Q: What does HSEsol give for neutral Cᵢ in Mg₅Rh₆Sn (space group #12) (36-atom supercell)?
A: The density of states within about 0.4 eV of the Fermi level is 0.257 states/eV per atom.

Task: estimate the DFT-r2SCAN result for Pd₅Au₂Cu (space group #139).
Answer: density of states within about 0.4 eV of the Fermi level 0.959 states/eV per atom

Task: estimate the DFT (LDA) result for Rh(Pt) in Ba₄PtO₆ (space group #167) (1 out of 4) (remark: doubtful: it includes the strain energy of another functional's geometry).
Answer: substitution energy -0.1 eV

Task: estimate the DFT-PBEsol result for Mg(Ti) (next to 4 Co, 1 Ir and 9 Ti) in Ti₄IrCo (space group #123) (1 out of 16).
Answer: substitution energy 1.5 eV

Task: estimate the DFT-HSE06 result for the (001) surface of SrOsO3 (space group C2/m) (8.2 Å film) (remark: doubtful: it includes the strain energy of another functional's geometry).
Answer: surface energy 0.7 J/m²

Q: What does DFT-PBEsol give for ZrTi2Pt4Si4 (space group Imm2)?
A: The energy of formation is -0.9 eV per atom.

Q: What does DFT-r2SCAN give for Re substituting for Cu in PtCu3 (space group Pm-3m) (1 in 24)?
A: The substitution energy is 1.3 eV.

Task: estimate the DFT-PBEsol result for a (112̄0) slab of Pt₂PdGe₄ (space group #166) (film thickness 4.0 Å).
Answer: surface energy 1.0 J/m²

Task: estimate the optPBE-vdW result for CoNiB₂ (space group #38).
Answer: calculated band gap 0.0 eV

Task: estimate the DFT-HSE06 result for Sr4RhAg (space group C2/c).
Answer: calculated band gap 0.0 eV

Q: What does HSE03 give for the (100) surface of Ta2MoSi2 (space group P4/mbm) (9.8 Å film)?
A: The work function is 4.5 eV.

Q: What does HSE06+D3(BJ) give for Ag(V) (4-fold site) in β-divanadium pentoxide (1 out of 8)?
A: The calculated widest gap near the Fermi level is 2.185 eV and the calculated gap between filled and empty levels is 2.185 eV.
Experiment gives undoped V2O5 (Pmmn) a band gap of 2.3 eV.